Calculated properties

Ba2Sb2O5 [P2_1/c] | HSE | computed E_g 2.74 eV